[DFT (r2SCAN)] monoclinic Fe2Ni8Sn [C2/m]: 3d orbital population per Fe atom (occupied states) = 6.6, centroid of the occupied Fe 3d PDOS (EF = 0) = -3.53 eV, 3d orbital population per Ni atom (occupied states) = 8.9, centroid of the occupied Ni 3d PDOS (EF = 0) = -2.21 eV, 5s orbital population per Sn atom (occupied states) = 1.4, centroid of the occupied Sn 5s PDOS (EF = 0) = -8.87 eV
[DFT (r2SCAN)] hexagonal Ti4AuGaN2 [P-6m2]: ħω_p = 2.83 eV, RMS Fermi velocity = 2.63 ×10⁵ m/s, ρ0 × λ = 18.9 ×10⁻¹⁶ Ω m², ħω_p,min = 2.44 eV, Drude plasma energy (maximum over directions) = 3.01 eV, figure of merit ρλ along the optimal transport axis = 17.3 ×10⁻¹⁶ Ω m²
[DFT (r2SCAN)] orthorhombic CuAuGa [Ama2]: 4p orbital population per Ga atom (occupied states) = 2.5, centroid of the occupied Ga 4p PDOS (EF = 0) = -4.36 eV
[r2SCAN with spin–orbit coupling] tetragonal Hf4FeP [P4/mcc]: magnetocrystalline anisotropy energy per unit volume = -5.12 MJ/m³, magnetocrystalline anisotropy (MCA) = -3.5 meV per magnetic atom, spin part of the magnetisation = 0.10 T
[r2SCAN shifted to the HSE06 gap] rhombohedral GaCrTi3Se8 [R3m]: calculated onset–gap separation (E_onset − E_gap) = 0.27 eV, lowest photon energy with direct absorption coefficient α_dir ≥ 10 μm⁻¹ = 1.63 eV, direct-transition absorption coefficient α(589 nm) = 15 per μm, ideal solar cell efficiency η (thickness L = 0.5 μm, direct absorption) = 24.7 %
[r2SCAN+U shifted to the HSE06 gap] triclinic TiVO4 [P1]: refractive index in the long-wavelength limit = 2.35, ε_inf = 5.51, optical constant n at 589 nm = 2.53, long-wavelength birefringence = 0.203, Δn(589 nm) = 0.334, lowest photon energy with direct absorption coefficient α_dir ≥ 1 μm⁻¹ = 2.28 eV
[r2SCAN+rVV10 shifted to the HSE06 gap] triclinic C15H12BrFN2O4 [P1]: refractive index at 589 nm for light polarized at 10° to b = 1.64, refractive index at 589 nm in a direction 24° from the a axis = 1.83, refractive index at 589 nm at 26° to the c axis = 1.93
[DFT (r2SCAN)] tetragonal Ba2BeN2 [I4/mmm]: me* in the ab plane = 1.5 m0, effective mass of electrons along the crystallographic c axis = 0.50 m0
[DFT (r2SCAN)] orthorhombic Er2Ni2In [Cmmm] (remark: metallic, and in good metals electrons carry most of the heat): bulk-to-shear modulus ratio = 2.14, longitudinal sound velocity vL = 3.87 km/s, transverse acoustic velocity = 2.07 km/s, mean acoustic wave velocity = 2.32 km/s, Debye temperature TD = 256 K, minimum lattice contribution to the thermal conductivity = 0.61 W/m·K
[DFT (r2SCAN)] Y4In2O [I4/mmm]: ε2^inter(0.5 eV) = 19, ε2^inter(0.75 eV) = 32, ε2^inter(1 eV) = 34, ε2^inter(1.25 eV) = 35, ε2^inter(1.5 eV) = 24, ε2^inter(2 eV) = 13
[DFT (r2SCAN)] monoclinic Sc3Ir7Si4 [C2/m]: ρλ along the worst axis = 57.6 ×10⁻¹⁶ Ω m²
[hybrid DFT (HSE06)] rhombohedral Cs4K3LiBr8 [R-3m]: calculated Eg (with SOC) = 5.18 eV
[hybrid DFT (HSE06)] monoclinic Rb4Tc6S13 [C2/c]: calculated energy gap = 1.7 eV
[r2SCAN+rVV10] triclinic Rb2(C6HO4Cl2)2(C6H2O4Cl2)·6H2O [P-1]: average Bader charge of Rb = 0.91 e, average Bader charge of H = 0.65 e, average Bader charge of C = 0.62 e, average Bader charge of O = -1.22 e, average Bader charge of Cl = -0.21 e
[DFT (r2SCAN)] orthorhombic ScRuCuIn [Pmmm]: absorption cross section per particle volume (C_abs/V) for a small sphere immersed in water, 400 to 700 nm = 14 μm²/μm³, absorption cross section per particle volume (C_abs/V) for a small sphere immersed in water, 700 to 1350 nm = 7.2 μm²/μm³
[r2SCAN+rVV10] rhombohedral Ca2NiGa [R3m]: elastic stiffness constant C11 = 57.4 GPa, elastic stiffness constant C12 = 45.0 GPa, elastic stiffness constant C13 = 19.2 GPa, elastic stiffness constant C33 = 30.2 GPa, elastic stiffness constant C44 = 8.5 GPa, elastic stiffness constant C14 = 4.2 GPa
[DFT (r2SCAN)] rhombohedral Mn6Fe6GeSi3 [R-3m]: electric field gradient (EFG) Vzz at germanium nuclei = 0.24 ×10²¹ V/m², EFG asymmetry parameter η at the Ge site = 0.00, magnitude of e²qQ/h at the Ge site = 1.14 MHz, highest nuclear quadrupole resonance frequency of germanium = 0.191 MHz
[DFT (r2SCAN)] monoclinic RbYSi2O6 [C2/c]: electric field gradient (EFG) Vzz at rubidium nuclei = 3.65 ×10²¹ V/m², EFG asymmetry parameter η at the Rb site = 0.50, magnitude of e²qQ/h at the Rb site = 11.8 MHz, highest nuclear quadrupole resonance frequency of rubidium = 6.13 MHz, electric field gradient (EFG) Vzz at yttrium nuclei = 11.7 ×10²¹ V/m², EFG asymmetry parameter η at the Y site = 0.17
[r2SCAN+rVV10] triclinic KLiNp2Br8 [P-1]: effective valence band density of states (300 K) = 1.7e+20 cm^-3, energy offset ΔE to the next same-spin valence band = 0.03 eV, splitting between the highest spin-up and highest spin-down valence states = 1.87 eV
[DFT (r2SCAN)] tetragonal ScHfZn [I4mm]: elastic stiffness constant C11 = 149 GPa, elastic stiffness constant C12 = 51.1 GPa, elastic stiffness constant C13 = 74.1 GPa, elastic stiffness constant C33 = 123 GPa, elastic stiffness constant C44 = 81.4 GPa, elastic stiffness constant C66 = 40.4 GPa
[DFT (r2SCAN)] monoclinic La3Pt2P4 [C2/m]: average volume of lanthanum atoms by Bader partitioning = 21.1 Å3, average volume of platinum atoms by Bader partitioning = 23.3 Å3, average volume of phosphorus atoms by Bader partitioning = 19.7 Å3
[r2SCAN+rVV10] monoclinic FeNb2S6 [C2/m]: net magnetic moment μ = 0.0 Bohr magnetons per atom
[r2SCAN+rVV10] tetragonal ZrPTe [P4/nmm]: calculated Eg (with SOC) = 0.00 eV
[DFT (r2SCAN)] Tb2Ni2Al [Immm]: 5d orbital population per Tb atom (occupied states) = 2.2, centroid of the occupied Tb 5d PDOS (EF = 0) = -2.24 eV, 3d orbital population per Ni atom (occupied states) = 8.9, centroid of the occupied Ni 3d PDOS (EF = 0) = -2.01 eV, 3p orbital population per Al atom (occupied states) = 2.4, centroid of the occupied Al 3p PDOS (EF = 0) = -2.50 eV